| formula | case | functional | remark | result |
|---|---|---|---|---|
| clean rutile SnO$_2$ (110) surface | ordered monolayer of the carboxylic acid C12H24O3 (R-COOH → RCOO* + H*, R = 11-hydroxyundecyl, H* on a surface anion), 3.11 molecules/nm², 2 per cell | rev-vdW-DF2 | sensitive to the slab's thickness | number of tail bonds in the gauche conformation 0 per cell; average number of bonds to the surface 1.5 per molecule; average O(molecule)–Sn(surface) bond distance 2.16 Å |
| bare (111)-oriented gold surface | ordered monolayer of the phosphonic acid C4H11O3P (R-PO(OH)2 → RPO3* + H2, R = butyl), 3.92 molecules/nm², 2 per cell | rev-vdW-DF2 | without the herringbone reconstruction | number of tail bonds in the gauche conformation 0 per cell; average number of bonds to the surface 3 per molecule; average O(molecule)–Au(surface) bond distance 2.14 Å |
| bare (111)-oriented silver surface | ordered monolayer of the alcohol C8H18O (R-OH → RO* + ½ H2, R = octyl), 4.63 molecules/nm², 1 per cell | rev-vdW-DF2 | - | number of tail bonds in the gauche conformation 0 per cell; average number of bonds to the surface 3 per molecule; average O(molecule)–Ag(surface) bond distance 2.31 Å |
| bare ZnO(10$\bar{1}$0) in the wurtzite structure | ordered monolayer of the carboxylic acid C12H24O3 (R-COOH → RCOO* + H*, R = 11-hydroxyundecyl, H* on a surface anion), 2.98 molecules/nm², 1 per cell | rev-vdW-DF2 | - | number of tail bonds in the gauche conformation 0 per cell; average number of bonds to the surface 2 per molecule; average O(molecule)–Zn(surface) bond distance 2.01 Å |
| clean rutile TiO$_2$ (110) surface | ordered monolayer of the carboxylic acid C7H5F9O2 (R-COOH → RCOO* + H*, R = 1H,1H,2H,2H-perfluorohexyl, H* on a surface anion), 3.49 molecules/nm², 2 per cell | rev-vdW-DF2 | sensitive to the slab's thickness; protons moved, so the layer isn't quite the equation's product | number of tail bonds in the gauche conformation 1 per cell; average number of bonds to the surface 1.5 per molecule; average O(molecule)–Ti(surface) bond distance 2.12 Å |
| bare (111)-oriented iridium surface | ordered monolayer of the phosphonic acid C11H25O3P (R-PO(OH)2 → RPO3H* + ½ H2, R = undecyl), 5.24 molecules/nm², 1 per cell | rev-vdW-DF2 | - | number of tail bonds in the gauche conformation 0 per cell; average number of bonds to the surface 2 per molecule; average O(molecule)–Ir(surface) bond distance 2.16 Å |
| bare AlN(10-10) | ordered monolayer of the carboxylic acid C7H5F9O2 (R-COOH → RCOO* + H*, R = 1H,1H,2H,2H-perfluorohexyl, H* on a surface anion), 3.24 molecules per nm², 1 per cell | rev-vdW-DF2 | - | number of tail bonds in the gauche conformation 0 per cell; average number of bonds to the surface 2 per molecule; average O(molecule)–Al(surface) bond distance 1.88 Å |
| bare θ-TaN(0001), Ta termination | ordered monolayer of the carboxylic acid C9H18O2 (R-COOH → RCOO* + ½ H2, R = octyl), 3.84 molecules/nm², 2 per cell | rev-vdW-DF2 | a carboxylate has bent over, and binds through its carbon too | number of tail bonds in the gauche conformation 0 per cell; average number of bonds to the surface 9 per molecule; average O(molecule)–Ta(surface) bond distance 2.28 Å; average C(molecule)–Ta(surface) bond distance 2.47 Å |
| bare (111)-oriented palladium surface | ordered monolayer of the amine C12H27N (R-NH2 → RNH2*, R = dodecyl), 3.81 molecules/nm², 1 per cell | rev-vdW-DF2 | r2SCAN+rVV10's magnetism here may be an artefact | number of tail bonds in the gauche conformation 0 per cell; average number of bonds to the surface 1 per molecule; adsorbate–substrate bond distance r(N–Pd) 2.17 Å |
| bare Ta(110) | ordered monolayer of the alkyne C10H18 (R-C≡CH → RCC* + ½ H2, R = octyl), 3.72 molecules per nm², 2 per cell | rev-vdW-DF2 | - | number of tail bonds in the gauche conformation 0 per cell; average number of bonds to the surface 6 per molecule; average C(molecule)–Ta(surface) bond distance 2.23 Å |
| bare (111)-oriented platinum surface | ordered monolayer of the sulfonic acid C12H26O3S (R-SO3H → RSO3* + ½ H2, R = dodecyl), 3.75 molecules/nm², 1 per cell | rev-vdW-DF2 | - | number of tail bonds in the gauche conformation 0 per cell; average number of bonds to the surface 2 per molecule; average O(molecule)–Pt(surface) bond distance 2.14 Å |